Simulation summary

formula  system  method  remark  ΔE_B(Hf 4f7/2) relative to the substrate line [eV]
bare monoclinic-phase HfO2 (001) substrate  surface Hf atom (bonded to 6 O, and to O of the adsorbate; 1.1 Å below the adsorbate-free surface's top heavy atom) beside intact adsorbed EtOH, θ = 0.95 nm⁻²  HSE06 ΔSCF on r²SCAN+rVV10 geometries  its lab check passed, but had no case like this; the surface is metastable, as it has a lower form; at best metastable, as a reacted form is lower; less sure for a transition metal in a compound  0.13